[HSE06] wurtzite AlN in P6₃mc, silicon-vacancy pair (Si_{Al}–V_{N}), charge +1, spin 1/2, about Cs symmetry, nucleus: N with 4 Al at 1.88 to 1.90 Å, 4.88 Å from the atom with the most spin, mean of 2 alike: isotropic ¹⁴N hyperfine coupling a = 13.7 MHz, axial ¹⁴N hyperfine coupling b (A∥ = a + 2b) = 1.92 MHz, quadrupole coupling eQVzz/h of ¹⁴N = 0.12 MHz, field-gradient asymmetry η = 0.66, net spin on the atom (in its Voronoi cell) = 0.042 electrons, net s spin on the atom (in its PAW sphere) = 0.005 electrons
[PBEsol on HSE06 geometries] BN in F4̄3m, magnesium-silicon pair (Mg_{B}–Si_{B}), charge +1, spin 1/2, about Cs symmetry, nucleus: N with 4 B at 1.56 to 1.57 Å, 2.32 Å from the atom with the most spin: isotropic ¹⁴N hyperfine coupling a = 2.91 MHz, axial ¹⁴N hyperfine coupling b (A∥ = a + 2b) = 3.30 MHz, quadrupole coupling eQVzz/h of ¹⁴N = 0.41 MHz, net spin on the atom (in its Voronoi cell) = 0.052 electrons